Fd-3m Ge(110) on F-43m GaN(110) by r²SCAN+rVV10 with HSE06 band edges => valence band lineup (Ge measured from GaN) 2.39 eV, conduction band lineup (Ge measured from GaN) 0.06 eV